First-principles data

PET-OMAD-S (machine-learned potential) gives the (1 0 0) facet of RhAuPb4 [I422] (film thickness 10.4 Å) a surface energy σ of 0.45 J/m².
PET-OMat-S (machine-learned potential) gives the (0 0 1) facet of Mn2CoO3 [Immm] (film thickness 4.5 Å) a surface energy σ of 1.35 J/m².
r2SCAN predicts that the (0001) facet of WCoAl [P3_112] (film thickness 10.7 Å) (remark: doubtful: it includes the strain energy of another functional's geometry) has a surface energy σ of 1.84 J/m².
MACE-MPA-0 (machine-learned potential) gives the (1 0 0) facet of AlNO4 [P2_1] (film thickness 3.9 Å) a surface energy σ of 0.39 J/m².
PET-OMat-S (machine-learned potential) gives the (0 1 0) facet of HfNiGeSi [P2_1/m] (film thickness 5.5 Å) a surface energy σ of 1.49 J/m².
SevenNet-0 (machine-learned potential) gives the (0 1 0) facet of PtNiGe2 [Pmc2_1] (film thickness 18.2 Å) a surface energy σ of 1.21 J/m².
r2SCAN gives the (010) surface of Cs2AuCuO2 [C2/m] (5.8 Å film) a surface energy σ of 0.22 J/m².
PBE gives the (1 0 0) facet of GeSc2SeTe3 [Imm2] (film thickness 8.6 Å) (remark: doubtful: it includes the strain energy of another functional's geometry) a surface energy σ of 0.19 J/m².
r2SCAN gives the (010) surface of In4P3As [Cm] (8.4 Å film) a surface energy σ of 0.59 J/m².
PET-OMat-S (machine-learned potential) predicts that the (001) surface of NbPS [Immm] (5.9 Å film) has a surface energy σ of 1.42 J/m².
PBEsol+D3 gives the (11-20) surface of BiSb [R3m] (11.1 Å film) (remark: doubtful: it includes the strain energy of another functional's geometry) a surface energy σ of 0.68 J/m².
LAK gives the (11-20) facet of ordered Hg0.8Zn0.2Se [R3m] (film thickness 4.3 Å) (remark: doubtful: it includes the strain energy of another functional's geometry) a surface energy σ of 0.15 J/m².
PBE predicts that the (001) surface of CdSb [Pbca] (8.7 Å film) has a surface energy σ of 0.23 J/m².
PBEsol predicts that the (11-20) facet of ordered Ga0.75Al0.25As [P3m1] (film thickness 4.0 Å) has a surface energy σ of 0.56 J/m².
PET-OMat-S (machine-learned potential) gives the (0 0 1) facet of FeCo4 [Immm] (film thickness 18.9 Å) a surface energy σ of 2.42 J/m².
LDA gives the (010) surface of PtPdSi2 [Pmc21] (17.8 Å film) a surface energy σ of 2.38 J/m².
PBEsol predicts that the (1 1 0) facet of bcc molybdenum (film thickness 6.6 Å) (remark: doubtful: it includes the strain energy of another functional's geometry) has a surface energy σ of 3.25 J/m². In the lab, Mo (Im-3m) shows a mean surface energy of 1.96 J/m² (at melting point).
PET-OMat-S (machine-learned potential) gives the (010) surface of Ca2GaSn [Amm2] (6.8 Å film) a surface energy σ of 0.70 J/m².
optB86b-vdW predicts that the (001) surface of B-Ta2O5 [C2/c] (13.4 Å film) (remark: doubtful: it includes the strain energy of another functional's geometry) has a surface energy σ of 1.90 J/m².
PBEsol predicts that the (10-10) facet of TiTaC2 [R-3m] (film thickness 4.5 Å) has a surface energy σ of 4.44 J/m².
r2SCAN predicts that the (1 0 0) facet of InGa2PAs2 [Imm2] (film thickness 4.1 Å) has a surface energy σ of 0.56 J/m².
EAM (force field) gives the (010) surface of Fe6Co5Ni [Cmmm] (11.9 Å film) a surface energy σ of 1.74 J/m².
r2SCAN predicts that the (0 0 1) facet of NaHg [Cmcm] (film thickness 8.0 Å) (remark: doubtful: it includes the strain energy of another functional's geometry) has a surface energy σ of 0.33 J/m².
PBEsol predicts that the (0 1 0) facet of ordered In0.4Ga0.6As0.8Sb0.2 [Cm] (film thickness 6.3 Å) has a surface energy σ of 0.61 J/m².